Computed values

O6Se2Sn in R3; r2SCAN+rVV10 shifted to the HSE06 gap; index of refraction at 589 nm for light polarized perpendicular to the c-axis 1.98; c-axis refractive index at 589 nm 1.79
BiAsO3 in P21/m; r2SCAN+rVV10 shifted to the HSE06 gap; na(589 nm) 2.21; refractive index at 589 nm normal to the ab plane 2.28; n (E ∥ b, λ = 589 nm) 2.34
MgS4Sb2 in C2/m; r2SCAN+rVV10 shifted to the HSE06 gap; n(589 nm) at 45° from the a axis 2.60; n (E ∥ b, λ = 589 nm) 3.10; principal refractive index at 589 nm (axis inclined 27° to c) 3.11
K2In3 intermetallic in I4/mmm; r2SCAN shifted to the HSE06 gap; index of refraction at 589 nm for light polarized perpendicular to the c-axis 4.09; c-axis refractive index at 589 nm 3.75
B2GeMgO6 in C2/c; r2SCAN shifted to the HSE06 gap; n(589 nm) at 31° from the a axis 1.71; n (E ∥ b, λ = 589 nm) 1.74; principal refractive index at 589 nm (axis inclined 54° to c) 1.77
C12H15N3S in P-1; r2SCAN+rVV10 shifted to the HSE06 gap; n(589 nm) at 39° from the a axis 1.70; n(589 nm) at 53° from the a axis 1.80; principal refractive index at 589 nm (axis inclined 35° to c) 2.00
F6Ge3O9Yb4 in Cmcm; r2SCAN shifted to the HSE06 gap; na(589 nm) 1.69; n (E ∥ b, λ = 589 nm) 1.68; c-axis refractive index at 589 nm 1.65
francium rhodium hydride FrRhH4 in C2/c; r2SCAN shifted to the HSE06 gap; na(589 nm) 1.92; n (E ∥ b, λ = 589 nm) 1.92; c-axis refractive index at 589 nm 3.11
Li4HfVO6 in C2; r2SCAN+U shifted to the HSE06 gap; principal refractive index at 589 nm (axis inclined 36° to c) 1.93; n (E ∥ b, λ = 589 nm) 2.01; n(589 nm) at 17° from the a axis 2.11
AgCa2O6Te in P1; r2SCAN shifted to the HSE06 gap; principal refractive index at 589 nm (axis inclined 28° to c) 1.98; refractive index along a* (λ = 589 nm) 2.36; n (E ∥ b, λ = 589 nm) 3.88
F5K2NaOV in I4mm; r2SCAN+U shifted to the HSE06 gap; index of refraction at 589 nm for light polarized perpendicular to the c-axis 1.48; c-axis refractive index at 589 nm 1.65
strontium titanium vanadium oxide SrTiV2O8 in C2/m; r2SCAN shifted to the HSE06 gap; n(589 nm) at 9° from the a axis 2.12; n (E ∥ b, λ = 589 nm) 2.13; refractive index at 589 nm nearly normal to the ab plane 2.15